Computed values

According to r2SCAN on r2SCAN+rVV10 geometries, a surface Hf atom (bonded to 6 O, and to Si of the adsorbate; 1.8 Å below the adsorbate-free surface's top heavy atom) beside intact adsorbed SiF2 on hydroxylated monoclinic HfO₂(-111) surface (2.3 terminal OH/nm², 2.3 bridging OH/nm²) (at a coverage of 0.76/nm²) has a Bader charge of Hf (ground state) of 2.57 e and a Bader charge of Hf (with the core hole, counting its charge) of 2.62 e.